DFT (r2SCAN) predicts that ordered Mg₀.₇₅Zn₀.₂₅O (space group P4/mmm) has an energy relative to the Pm3̄m phase of 1.79 meV/atom.